Q: What does HSE06 give for MgGeSe3 [R-3]?
A: The enthalpy of formation is -0.56 eV/atom.

Q: What does r2SCAN give for Mg2V2O7 [C2/m] (remark: without LO-TO splitting)?
A: The highest optical phonon frequency at Γ is 932 cm⁻¹.

Task: estimate the r2SCAN result for Ir1 Rh2 Ti1 [#123].
Answer: unit-cell parameter a 3.823 Å, c lattice constant 3.846 Å, mass per unit volume 13.17 g cm⁻³, average nearest-neighbor distance ⟨dNN⟩ 2.703 Å and average distance from Rh to its 12 nearest neighbors 2.709 Å

Q: What does PET-MAD-S 1.6 (machine-learned potential) give for In6AlAs6Sb [R3m]?
A: The enthalpy of formation is -0.36 eV/atom.

Task: estimate the HSE06 result for Ca8 N4 Se1 [#216].
Answer: calculated band gap Eg 1.28 eV

Q: What does r2SCAN give for CaTa2O6 [C2/m]?
A: The average distance from Ta to its 5 nearest neighbors is 1.977 Å.

Q: What does HSE06 give for C1 Ge1 Si6 Sn4 [#1]?
A: The enthalpy of formation is 0.28 eV/atom.

Q: What does MACE-MPA-0 (machine-learned potential) give for Hf2 Nb1 S12 V5 [#1]?
A: The lowest optical phonon frequency at Γ (imaginary shown as negative) is 48.75 cm⁻¹.

Q: What does PET-MAD-S 1.6 (machine-learned potential) give for Ga5P2Sb3 [Imm2]?
A: The Debye temperature from elastic constants is 302.7 K.

Task: estimate the PET-OMat-S (machine-learned potential) result for NbPt2Se3Te3 [P3m1] (remark: doubtful: it includes the strain energy of another functional's geometry).
Answer: enthalpy of formation -0.39 eV/atom

Task: estimate the r2SCAN result for Al1 V2 [#63] (pressure: 9 GPa).
Answer: unit-cell parameter a 4.188 Å, lattice constant b 9.207 Å, c lattice constant 4.099 Å, mass per unit volume 5.416 g cm⁻³, average nearest-neighbor distance ⟨dNN⟩ 2.519 Å and shortest V–X distance (X in the first shell) 2.500 Å

Q: What does PET-OMat-S (machine-learned potential) give for As1 C2 Hf4 Si1 [#187]?
A: The V/N is 15.8 Å³ per atom.

Q: What does SevenNet-l3i5 (machine-learned potential) give for Br6 Sc1 Sn1 Tl1 [#149]?
A: The enthalpy of formation is -1.33 eV/atom.

Task: estimate the r2SCAN result for Cd3 Se1 Te5 Zn3 [#156] (pressure: 1.5 GPa).
Answer: V/N 29.9 Å³ per atom

Q: What does r2SCAN give for Ag1 S2 Sc1 [#166] (remark: without LO-TO splitting)?
A: The highest optical phonon frequency at Γ is 389 cm⁻¹.

Q: What does HSE06 give for ordered CsSrP0.5As0.5 [#99]?
A: The calculated band gap Eg is 1.74 eV.

Task: estimate the HSE06 result for Cu3 Hf1 S4 [#215].
Answer: lowest optical phonon frequency at Γ (imaginary shown as negative) 55.48 cm⁻¹

Q: What does PBEsol give for Ga1 In5 Sb6 [#115]?
A: The polycrystalline shear modulus in the Voigt-Reuss-Hill approximation is 20.33 GPa, the Hill-averaged Young's modulus is 52.83 GPa, the C11 is 74.31 GPa, the C12 is 22.73 GPa, the C13 is 34.80 GPa and the C33 is 61.13 GPa.

Task: estimate the WC result for Au3 B1 La1 [#221].
Answer: average DOS within approximately ±0.2 eV of the Fermi level 0.441 states/eV per atom

Task: estimate the PET-OMat-S (machine-learned potential) result for Co2 Ir1 [#187] (same cell size and shape as Ru2Ir) (remark: without LO-TO splitting).
Answer: highest optical phonon frequency at Γ 192 cm⁻¹

Task: estimate the PET-OMAD-S (machine-learned potential) result for ordered Hf0.5Zr0.5Cu [#99].
Answer: lowest optical phonon frequency at Γ (imaginary shown as negative) 125.2 cm⁻¹

Task: estimate the HISS result for Nb1 Ni1 [#123] (same cell size and shape as VNi) (remark: without LO-TO splitting).
Answer: highest optical phonon frequency at Γ 354 cm⁻¹

Q: What does HSE06+D3(BJ) give for ordered ZrS1.5Se0.5 [#6]?
A: The calculated band gap Eg is 0.65 eV.

Task: estimate the PBEsol+SOC result for Mo1 N1 Ti1 [#123].
Answer: average DOS within approximately ±0.2 eV of the Fermi level 0.836 states/eV per atom and ⟨vF⟩ 3.895 10⁵ m/s